Formula & Symmetry & System & Method & Result & lab value \\
\hline
PtPdSi$_2$ & Pmn2$_1$ & Si$_{\mathrm{i}}^{0}$, 32 atoms per supercell & rev-vdW-DF2 & density of states within about 0.4 eV of the Fermi energy 0.313 states/eV per atom & - \\
InGaAs2 & P3m1 & (11-20) surface, 8.3 Å film & LDA & theoretical E$_g$ (direct) 1.119 eV & Ga0.5In0.5As (alloy, F-43m): band gap 0.72 eV (polycrystal, 300 K, direct, n = 5e16 to 2.5e18 cm-3, photoconductivity) \\
CaCo$_2$P$_2$(100) & I4/mmm & slab thickness = 3.8 Å & LDA & work function 4.16 eV & - \\
WMoTe$_4$ & Cm & - & PBE+D3(BJ) & cell volume per atom 24.4 Å³ per atom & - \\